Simulation summary

We ran r2SCAN on Zn$_{5}$CdTe$_{5}$Se (Cm) and found that its electron effective mass is 0.13 m_e.
When the Ti-Li compound Ti$_{2}$Li (I4/mmm) (on the lattice of Ti2Ag) is calculated with OFR2, the density of states within about 0.2 eV of the Fermi level is 0.676 states/eV per atom and the mean Fermi velocity is 3.255 10⁵ m/s.
We ran PET-OMat-S (machine-learned potential) on L10 MnPd (-2.25% uniaxial strain along [110]) (remark: doubtful: it relaxed to a cell whose proportions differ from the given one's by over 8%) and found that its highest zone-centre vibration of the computed cell is 204.1 cm⁻¹, its energy relative to the unstrained cell is -0.373 meV/atom and its uniaxial stress, positive in tension is 0.561 GPa.
We ran SCAN+rVV10 on Ba$_{2}$YLuO$_{5}$ (barium yttrium lutetium oxide) (P1) (remark: doubtful: it includes the strain energy of another functional's geometry) and found that its formation energy is -3.5 eV/atom.
We ran PBEsol on HfNbF6 (Fm-3m) (remark: doubtful: a missing or small moment may come from starting with too little spin, or none) and found that its density of states within about 0.2 eV of the Fermi level is 1.217 states/eV per atom.
When AlGe2Sb (I-42d) (+0.8% biaxial strain in the (001) plane) is calculated with HSE06, the strain normal to the (001) plane is -0.656 %.
When CsLaIn$_{2}$Br$_{6}$ (cesium lanthanum indium bromide) (R3) is calculated with PBEsol, the lowest optical phonon at the zone centre (negative if imaginary) is 28.19 cm⁻¹.
When the Mg-Pt-Au compound Mg$_{3}$Pt$_{2}$Au (P4/mmm) (-0.75% biaxial strain in the (110) plane) is calculated with r2SCAN, the strain normal to the (110) plane is 0.702 %.
We ran r2SCAN on the Ba-La compound BaLa (P-6m2) (on the lattice of BaSr) and found that its resistivity times mean free path, ρλ (along c) is 16.39 10⁻¹⁶ Ω m².
We ran HISS on TaNbGaB (tantalum niobium gallium boride) (Cm) and found that its volume is 15 Å³/atom.
When LiSrP (lithium strontium phosphide) (P-6m2) is calculated with HSE06 (remark: without LO-TO splitting), the highest zone-center phonon is 428 cm-1.
When the Au-Ag-Zn compound Au$_{2}$AgZn (P4/mmm) (at 8 GPa) is calculated with HSE06 (remark: without LO-TO splitting), the highest zone-center phonon is 191 cm-1.